Simulation summary

According to transition-state theory with Eckart tunneling on PW6B95-D3(BJ)//ωB97X-D3(BJ), the gas-phase protolysis Rh(EtCp)(cod) + CH3OH → Rh(CH3O)(cod) + EtCpH (EtCpH: 1-ethylcyclopentadiene, cod: 1,5-cyclooctadiene) (remark: the same calculation in ωB97M-V missed its lab check on rates) has a log₁₀[k$_{∞}$(100 °C)/(cm³ molec⁻¹ s⁻¹)] of -31.1, a log₁₀[k$_{∞}$(200 °C)/(cm³ molec⁻¹ s⁻¹)] of -27.4, a log₁₀[k$_{∞}$(300 °C)/(cm³ molec⁻¹ s⁻¹)] of -25.2 and a log₁₀[k$_{∞}$(400 °C)/(cm³ molec⁻¹ s⁻¹)] of -23.6. At the transition-state theory with Eckart tunneling on ωB97M-V//ωB97X-D3(BJ) level, the gas-phase reaction Ru(C2H5)Cp(CO)2 + SiCl(OSiH3)3 → RuCpCl(CO)2 + Si(OSiH3)3(CH2CH3) (second reactant: a molecular model of a chloride; surface modeled: silica) (remark: not checked against measurements) shows a log₁₀[k$_{∞}$(100 °C)/(cm³ molec⁻¹ s⁻¹)] of -41.0, a log₁₀[k$_{∞}$(200 °C)/(cm³ molec⁻¹ s⁻¹)] of -36.0, a log₁₀[k$_{∞}$(300 °C)/(cm³ molec⁻¹ s⁻¹)] of -32.7 and a log₁₀[k$_{∞}$(400 °C)/(cm³ molec⁻¹ s⁻¹)] of -30.3. At the transition-state theory with Eckart tunneling on CCSD(T)//ωB97X-D3(BJ) level, the protolytic cleavage of a ligand from In(CH$_{3}$)$_{3}$ by CH$_{3}$C(O)OH yielding In(CH$_{3}$C(O)O)(CH$_{3}$)$_{2}$ and CH$_{4}$ in the gas phase (remark: the same calculation in ωB97M-V missed its lab check on rates; overstated, as the saddle lies below the reactants; its basis overbinds saddles with such heavy atoms, so the barrier is probably too low) shows a log₁₀[k$_{∞}$(100 °C)/(cm³ molec⁻¹ s⁻¹)] of -11.2, a log₁₀[k$_{∞}$(200 °C)/(cm³ molec⁻¹ s⁻¹)] of -12.0, a log₁₀[k$_{∞}$(300 °C)/(cm³ molec⁻¹ s⁻¹)] of -12.5 and a log₁₀[k$_{∞}$(400 °C)/(cm³ molec⁻¹ s⁻¹)] of -12.8. According to transition-state theory with Eckart tunneling on PBE0-D3(BJ)//ωB97X-D3(BJ), the gas-phase ligand exchange MoHCp(CO)3 + Al(CH3)3 → Mo(CH3)Cp(CO)3 + AlH(CH3)2 (remark: not checked against measurements) has a log₁₀[k$_{∞}$(100 °C)/(cm³ molec⁻¹ s⁻¹)] of -40.3, a log₁₀[k$_{∞}$(200 °C)/(cm³ molec⁻¹ s⁻¹)] of -35.0, a log₁₀[k$_{∞}$(300 °C)/(cm³ molec⁻¹ s⁻¹)] of -31.6 and a log₁₀[k$_{∞}$(400 °C)/(cm³ molec⁻¹ s⁻¹)] of -29.1. At the transition-state theory with Eckart tunneling on PBE0-D3(BJ)//ωB97X-D3(BJ) level, the gas-phase oxidative addition PtCl2(CO)2 + GeH4 → PtH(GeH3)Cl2(CO)2 (remark: the same calculation in ωB97M-V missed its lab check on rates; may be far slower at low pressure) shows a log₁₀[k$_{∞}$(100 °C)/(cm³ molec⁻¹ s⁻¹)] of -24.7, a log₁₀[k$_{∞}$(200 °C)/(cm³ molec⁻¹ s⁻¹)] of -22.1, a log₁₀[k$_{∞}$(300 °C)/(cm³ molec⁻¹ s⁻¹)] of -20.5 and a log₁₀[k$_{∞}$(400 °C)/(cm³ molec⁻¹ s⁻¹)] of -19.3. At the transition-state theory with Eckart tunneling on PBE0-D3(BJ)//ωB97X-D3(BJ) level, the ligand-exchange pathway from InF$_{3}$ + GeH$_{4}$ to InHF$_{2}$ + GeH$_{3}$F in the gas phase (remark: not checked against measurements) shows a log₁₀[k$_{∞}$(100 °C)/(cm³ molec⁻¹ s⁻¹)] of -14.3, a log₁₀[k$_{∞}$(200 °C)/(cm³ molec⁻¹ s⁻¹)] of -13.9, a log₁₀[k$_{∞}$(300 °C)/(cm³ molec⁻¹ s⁻¹)] of -13.7 and a log₁₀[k$_{∞}$(400 °C)/(cm³ molec⁻¹ s⁻¹)] of -13.4. At the transition-state theory with Eckart tunneling on ωB97M-V//ωB97X-D3(BJ) level, the gas-phase abstraction Rh(EtCp)(chd) + Br → Rh(cyclo[C(CHCH3)CHCHCHCH])(chd) + HBr (chd: 1,3-cyclohexadiene) (remark: not checked against measurements; overstated, as the saddle lies below the reactants) shows a log₁₀[k$_{∞}$(100 °C)/(cm³ molec⁻¹ s⁻¹)] of -11.7, a log₁₀[k$_{∞}$(200 °C)/(cm³ molec⁻¹ s⁻¹)] of -11.7, a log₁₀[k$_{∞}$(300 °C)/(cm³ molec⁻¹ s⁻¹)] of -11.8 and a log₁₀[k$_{∞}$(400 °C)/(cm³ molec⁻¹ s⁻¹)] of -11.8. According to transition-state theory with Eckart tunneling on r2SCAN-D4//ωB97X-D3(BJ), the ligand-exchange pathway from NbHF$_{4}$ + SiH$_{4}$ to NbH$_{2}$F$_{3}$ + SiH$_{3}$F in the gas phase (remark: not checked against measurements) has a log₁₀[k$_{∞}$(100 °C)/(cm³ molec⁻¹ s⁻¹)] of -23.7, a log₁₀[k$_{∞}$(200 °C)/(cm³ molec⁻¹ s⁻¹)] of -21.5, a log₁₀[k$_{∞}$(300 °C)/(cm³ molec⁻¹ s⁻¹)] of -20.0 and a log₁₀[k$_{∞}$(400 °C)/(cm³ molec⁻¹ s⁻¹)] of -18.9. According to transition-state theory with Eckart tunneling on r2SCAN-D4//ωB97X-D3(BJ) (ωB97X-V for some structures), the gas-phase silylation Ni(tmeda)Cl2 + SiH2Cl2 → Ni(SiHCl2)(tmeda)Cl + HCl (tmeda: tetramethylethylenediamine) (remark: not checked against measurements; needs a change of spin, so may be far slower) has a log10 of the high-pressure-limit rate constant (cm³ molecule⁻¹ s⁻¹) for the triplet pathway at 100 °C of -30.1, a log10 of the high-pressure-limit rate constant (cm³ molecule⁻¹ s⁻¹) for the triplet pathway at 200 °C of -27.0, a log10 of the high-pressure-limit rate constant (cm³ molecule⁻¹ s⁻¹) for the triplet pathway at 300 °C of -24.9 and a log10 of the high-pressure-limit rate constant (cm³ molecule⁻¹ s⁻¹) for the triplet pathway at 400 °C of -23.5. According to transition-state theory with Eckart tunneling on PW6B95-D3(BJ)//ωB97X-D3(BJ), the bimolecular gas-phase exchange WH(O)₂Cl + SiH₄ → WH₂(O)₂ + SiH₃Cl (remark: not checked against measurements) has a log₁₀[k$_{∞}$(100 °C)/(cm³ molec⁻¹ s⁻¹)] of -26.9, a log₁₀[k$_{∞}$(200 °C)/(cm³ molec⁻¹ s⁻¹)] of -24.0, a log₁₀[k$_{∞}$(300 °C)/(cm³ molec⁻¹ s⁻¹)] of -22.1 and a log₁₀[k$_{∞}$(400 °C)/(cm³ molec⁻¹ s⁻¹)] of -20.8. According to transition-state theory with Eckart tunneling on r2SCAN-D4//ωB97X-D3(BJ), the gas-phase protolysis Si(CH$_{3}$)$_{2}$(N(CH$_{3}$)$_{2}$)(OH) + H$_{2}$O → Si(CH$_{3}$)(N(CH$_{3}$)$_{2}$)(OH)$_{2}$ + CH$_{4}$ (remark: the same calculation in ωB97M-V missed its lab check on rates) has a log₁₀[k$_{∞}$(100 °C)/(cm³ molec⁻¹ s⁻¹)] of -36.7, a log₁₀[k$_{∞}$(200 °C)/(cm³ molec⁻¹ s⁻¹)] of -32.2, a log₁₀[k$_{∞}$(300 °C)/(cm³ molec⁻¹ s⁻¹)] of -29.1 and a log₁₀[k$_{∞}$(400 °C)/(cm³ molec⁻¹ s⁻¹)] of -27.0. According to transition-state theory with Eckart tunneling on PW6B95-D3(BJ)//ωB97X-D3(BJ), the reaction of Cu(dmap)2 with OH in the gas phase to form Cu(CH$_{3}$N(CH$_{3}$)CH$_{2}$C(CH$_{3}$)O)(dmap) + H$_{2}$O (dmap: 1-dimethylamino-2-propoxide) (remark: not checked against measurements; spin-contaminated; overstated, as the saddle lies below the reactants) has a log₁₀[k$_{∞}$(100 °C)/(cm³ molec⁻¹ s⁻¹)] of -9.3, a log₁₀[k$_{∞}$(200 °C)/(cm³ molec⁻¹ s⁻¹)] of -9.3, a log₁₀[k$_{∞}$(300 °C)/(cm³ molec⁻¹ s⁻¹)] of -9.5 and a log₁₀[k$_{∞}$(400 °C)/(cm³ molec⁻¹ s⁻¹)] of -9.9. At the transition-state theory with Eckart tunneling on ωB97M-V//ωB97X-D3(BJ) level, the gas-phase reaction RuO4 + SiCl(OSiH3)3 → RuO3(OSi(OSiH3)3)Cl (second reactant: a molecular model of a chloride; surface modeled: silica) (remark: not checked against measurements) shows a log₁₀[k$_{∞}$(100 °C)/(cm³ molec⁻¹ s⁻¹)] of -34.4, a log₁₀[k$_{∞}$(200 °C)/(cm³ molec⁻¹ s⁻¹)] of -30.4, a log₁₀[k$_{∞}$(300 °C)/(cm³ molec⁻¹ s⁻¹)] of -27.7 and a log₁₀[k$_{∞}$(400 °C)/(cm³ molec⁻¹ s⁻¹)] of -25.8. According to transition-state theory with Eckart tunneling on r2SCAN-D4//ωB97X-D3(BJ), the gas-phase ligand exchange Ta((CH3)3CN)(N(CH3)2)3 + SiH2Cl2 → Ta((CH3)3CN)(N(CH3)2)2Cl + SiH2ClN(CH3)2 (remark: not checked against measurements; overstated, as the saddle lies below the reactants) has a log₁₀[k$_{∞}$(100 °C)/(cm³ molec⁻¹ s⁻¹)] of -16.9, a log₁₀[k$_{∞}$(200 °C)/(cm³ molec⁻¹ s⁻¹)] of -16.8, a log₁₀[k$_{∞}$(300 °C)/(cm³ molec⁻¹ s⁻¹)] of -16.8 and a log₁₀[k$_{∞}$(400 °C)/(cm³ molec⁻¹ s⁻¹)] of -16.7. At the transition-state theory with Eckart tunneling on PBE0-D3(BJ)//ωB97X-D3(BJ) level, the gas-phase oxidative addition Rh(C2H4)(acac) + CH4 → RhH(C2H4)(acac)(CH3) (acac: acetylacetonate) (remark: the same calculation in ωB97M-V missed its lab check on rates; overstated, as the saddle lies below the reactants; may be far slower at low pressure) shows a log₁₀[k$_{∞}$(100 °C)/(cm³ molec⁻¹ s⁻¹)] of -12.1, a log₁₀[k$_{∞}$(200 °C)/(cm³ molec⁻¹ s⁻¹)] of -12.3, a log₁₀[k$_{∞}$(300 °C)/(cm³ molec⁻¹ s⁻¹)] of -12.4 and a log₁₀[k$_{∞}$(400 °C)/(cm³ molec⁻¹ s⁻¹)] of -12.4. According to transition-state theory with Eckart tunneling on r2SCAN-D4//ωB97X-D3(BJ), the gas-phase silylation Sc(Me-amd)Cp2 + SiH4 → Sc(Me-amd)(SiH3)Cp + CpH (Me-amd: N,N'-dimethylacetamidinate) (remark: not checked against measurements) has a log₁₀[k$_{∞}$(100 °C)/(cm³ molec⁻¹ s⁻¹)] of -36.7, a log₁₀[k$_{∞}$(200 °C)/(cm³ molec⁻¹ s⁻¹)] of -31.9, a log₁₀[k$_{∞}$(300 °C)/(cm³ molec⁻¹ s⁻¹)] of -28.7 and a log₁₀[k$_{∞}$(400 °C)/(cm³ molec⁻¹ s⁻¹)] of -26.4. According to transition-state theory with Eckart tunneling on ωB97M-V//ωB97X-D3(BJ), the ligand-exchange pathway from SiHCl(CH$_{3}$)$_{2}$ + Al(CH$_{3}$)$_{3}$ to SiH(CH$_{3}$)$_{3}$ + Al(CH$_{3}$)$_{2}$Cl in the gas phase (remark: not checked against measurements) has a log₁₀[k$_{∞}$(100 °C)/(cm³ molec⁻¹ s⁻¹)] of -26.6, a log₁₀[k$_{∞}$(200 °C)/(cm³ molec⁻¹ s⁻¹)] of -24.2, a log₁₀[k$_{∞}$(300 °C)/(cm³ molec⁻¹ s⁻¹)] of -22.5 and a log₁₀[k$_{∞}$(400 °C)/(cm³ molec⁻¹ s⁻¹)] of -21.4. At the transition-state theory with Eckart tunneling on PW6B95-D3(BJ)//ωB97X-D3(BJ) level, the gas-phase protolysis Al(CH3)2Cl + HBr → Al(CH3)2Br + HCl (remark: the same calculation in ωB97M-V missed its lab check on rates; overstated, as the saddle lies below the reactants) shows a log₁₀[k$_{∞}$(100 °C)/(cm³ molec⁻¹ s⁻¹)] of -11.9, a log₁₀[k$_{∞}$(200 °C)/(cm³ molec⁻¹ s⁻¹)] of -12.2, a log₁₀[k$_{∞}$(300 °C)/(cm³ molec⁻¹ s⁻¹)] of -12.3 and a log₁₀[k$_{∞}$(400 °C)/(cm³ molec⁻¹ s⁻¹)] of -12.4. At the transition-state theory with Eckart tunneling on PW6B95-D3(BJ)//ωB97X-D3(BJ) level, the gas-phase formation of SiHCl$_{2}$NHC(CH$_{3}$)$_{3}$ and HCl from SiHCl$_{3}$ and (CH$_{3}$)$_{3}$CNH$_{2}$ by protonolysis (remark: the same calculation in ωB97M-V missed its lab check on rates) shows a log₁₀[k$_{∞}$(100 °C)/(cm³ molec⁻¹ s⁻¹)] of -20.0, a log₁₀[k$_{∞}$(200 °C)/(cm³ molec⁻¹ s⁻¹)] of -19.1, a log₁₀[k$_{∞}$(300 °C)/(cm³ molec⁻¹ s⁻¹)] of -18.5 and a log₁₀[k$_{∞}$(400 °C)/(cm³ molec⁻¹ s⁻¹)] of -18.0. At the transition-state theory with Eckart tunneling on r2SCAN-D4//ωB97X-D3(BJ) level, the gas-phase formation of GaH$_{3}$ and HF from GaH$_{2}$F and H$_{2}$ by protonolysis (remark: the same calculation in ωB97M-V missed its lab check on rates) shows a log₁₀[k$_{∞}$(100 °C)/(cm³ molec⁻¹ s⁻¹)] of -24.7, a log₁₀[k$_{∞}$(200 °C)/(cm³ molec⁻¹ s⁻¹)] of -22.0, a log₁₀[k$_{∞}$(300 °C)/(cm³ molec⁻¹ s⁻¹)] of -20.2 and a log₁₀[k$_{∞}$(400 °C)/(cm³ molec⁻¹ s⁻¹)] of -18.9. At the transition-state theory with Eckart tunneling on PBE0-D3(BJ)//ωB97X-D3(BJ) level, the gas-phase protolysis Ti(N(CH3)2)2Cl2 + CH3OH → Ti(N(CH3)2)(CH3O)Cl2 + HN(CH3)2 (remark: the same calculation in ωB97M-V missed its lab check on rates; overstated, as the saddle lies below the reactants) shows a log₁₀[k$_{∞}$(100 °C)/(cm³ molec⁻¹ s⁻¹)] of -14.8, a log₁₀[k$_{∞}$(200 °C)/(cm³ molec⁻¹ s⁻¹)] of -14.9, a log₁₀[k$_{∞}$(300 °C)/(cm³ molec⁻¹ s⁻¹)] of -14.9 and a log₁₀[k$_{∞}$(400 °C)/(cm³ molec⁻¹ s⁻¹)] of -14.9. At the transition-state theory with Eckart tunneling on PW6B95-D3(BJ)//ωB97X-D3(BJ) level, the gas-phase formation of TaCl$_{2}$F$_{3}$ and HF from TaClF$_{4}$ and HCl by protonolysis (remark: the same calculation in ωB97M-V missed its lab check on rates) shows a log₁₀[k$_{∞}$(100 °C)/(cm³ molec⁻¹ s⁻¹)] of -17.0, a log₁₀[k$_{∞}$(200 °C)/(cm³ molec⁻¹ s⁻¹)] of -16.2, a log₁₀[k$_{∞}$(300 °C)/(cm³ molec⁻¹ s⁻¹)] of -15.7 and a log₁₀[k$_{∞}$(400 °C)/(cm³ molec⁻¹ s⁻¹)] of -15.3. At the transition-state theory with Eckart tunneling on CCSD(T)//ωB97X-D3(BJ) level, the gas-phase protolysis CrO2Cl2 + (CH3)2NNH2 → CrO2(CH3N(CH3)NH)Cl + HCl (remark: the same calculation in ωB97M-V missed its lab check on rates; part of the path wasn't followed, so the barrier may be higher; its basis overbinds saddles with such heavy atoms, so the barrier is probably too low) shows a log₁₀[k$_{∞}$(100 °C)/(cm³ molec⁻¹ s⁻¹)] of -17.6, a log₁₀[k$_{∞}$(200 °C)/(cm³ molec⁻¹ s⁻¹)] of -17.2, a log₁₀[k$_{∞}$(300 °C)/(cm³ molec⁻¹ s⁻¹)] of -16.9 and a log₁₀[k$_{∞}$(400 °C)/(cm³ molec⁻¹ s⁻¹)] of -16.7. At the transition-state theory with Eckart tunneling on r2SCAN-D4//ωB97X-D3(BJ) level, the gas-phase silylation SiH(N(CH3)2)3 + Si2H6 → CH3N(CH3)SiH(SiH3)N(CH3)CH3 + SiH3N(CH3)2 (remark: not checked against measurements) shows a log₁₀[k$_{∞}$(100 °C)/(cm³ molec⁻¹ s⁻¹)] of -40.4, a log₁₀[k$_{∞}$(200 °C)/(cm³ molec⁻¹ s⁻¹)] of -35.3, a log₁₀[k$_{∞}$(300 °C)/(cm³ molec⁻¹ s⁻¹)] of -31.9 and a log₁₀[k$_{∞}$(400 °C)/(cm³ molec⁻¹ s⁻¹)] of -29.5.